DFT results

simple cubic Ge in Pm-3m by LAK -> D(E) averaged from about 0.4 eV below to about 0.4 eV above E<sub>F</sub> 0.430 states/eV per atom
monoclinic ordered Zr<sub>0.5</sub>Ti<sub>0.5</sub>Si in P2<sub>1</sub>/m, monoclinic, substitutional Al impurity at the Si site (Al<sub>Si</sub>) (next to 2 Si, 3 Ti and 4 Zr), 12.5% Al-doped by LDA -> D(E) averaged from about 0.4 eV below to about 0.4 eV above E<sub>F</sub> 0.421 states/eV per atom
rhombohedral Ti<sub>4</sub>C<sub>3</sub>N in R-3m, rhombohedral by r2SCAN -> D(E) averaged from about 0.4 eV below to about 0.4 eV above E<sub>F</sub> 0.196 states/eV per atom
Hf5ZrN6 in P-3m1, neutral Hf vacancy (site 2 of 3), 36-atom cell by PBE -> D(E) averaged from about 0.4 eV below to about 0.4 eV above E<sub>F</sub> 0.270 states/eV per atom
tetragonal ThGeTe in I4/mmm, tetragonal, substitutional Sn impurity at the Ge site (Sn<sub>Ge</sub>), 25% Sn-doped by PBEsol (remark: doubtful) -> D(E) averaged from about 0.4 eV below to about 0.4 eV above E<sub>F</sub> 0.273 states/eV per atom
hexagonal YRu<sub>3</sub>B<sub>2</sub> in P6/mmm, hexagonal, substitutional Lu impurity at the Y site (Lu<sub>Y</sub>), 25% Lu-doped by PBE -> D(E) averaged from about 0.4 eV below to about 0.4 eV above E<sub>F</sub> 0.671 states/eV per atom
Hf3Zr2N5 in C2/m by rev-vdW-DF2 -> D(E) averaged from about 0.4 eV below to about 0.4 eV above E<sub>F</sub> 0.314 states/eV per atom
NiPt2Pd3Si3 in Amm2 by r2SCAN -> D(E) averaged from about 0.4 eV below to about 0.4 eV above E<sub>F</sub> 0.217 states/eV per atom, energy relative to the composition-weighted average of PtPdSi and NiPdSi in their Amm2 forms -30.41 meV/atom
tetragonal SnC<sub>3</sub>Si<sub>12</sub> in I-4m2, tetragonal by PBE -> D(E) averaged from about 0.4 eV below to about 0.4 eV above E<sub>F</sub> 0.208 states/eV per atom
tetragonal Fe<sub>2</sub>Co<sub>2</sub>Ni<sub>3</sub>Pt in I4mm, tetragonal by PBEsol -> D(E) averaged from about 0.4 eV below to about 0.4 eV above E<sub>F</sub> 1.108 states/eV per atom, spin polarisation of the electronic states near the Fermi level -45.37 %, maximum local spin moment 2.595 μB, energy relative to the composition-weighted average of FeCoNi<sub>2</sub> and FeCoPt<sub>2</sub> in their P4mm forms -14.26 meV/atom
Si3GeSn2 in P3m1, neutral Si-on-Ge antisite, 24-atom cell by revTPSS -> D(E) averaged from about 0.4 eV below to about 0.4 eV above E<sub>F</sub> 0.091 states/eV per atom
MgIn2Sb in Cm by PBEsol -> D(E) averaged from about 0.4 eV below to about 0.4 eV above E<sub>F</sub> 0.351 states/eV per atom